Computed values

[hybrid DFT (HSE06)] wurtzite GaN [P6₃mc], As_N–Mn_Ga pair, charge +1, spin 3/2, about Cs symmetry, nucleus: Ga with 4 N at 1.92 to 1.98 Å, 2.88 Å from the atom with the most spin: quadrupole coupling eQVzz/h of ⁶⁹Ga = 16.9 MHz, field-gradient asymmetry η = 0.67, net spin on the atom (in its Voronoi cell) = 0.003 electrons, net s spin on the atom (in its PAW sphere) = 0.003 electrons, net p spin on the atom (in its PAW sphere) = 0.001 electrons